First-principles data

regular Si-O bond near the a-HfO2/a-SiO2 interface (1.3 Å into the amorphous SiO2 from interface 1, total charge 0, reaction: Si-O + a free H atom → Si• + H-O) was studied in RPBE + transition-state theory with a kT/h prefactor (remark: one path at one site in one model; the bonds that change differ from those named; the path may cross electronic states; an end point may not be fully relaxed; more than one step, with one saddle converged; not checked against measurements), where its lg(kf/s⁻¹), ZPE-corrected, at 125 °C equals -8.9 and its lg(kf/s⁻¹), ZPE-corrected, at 400 °C equals 0.3.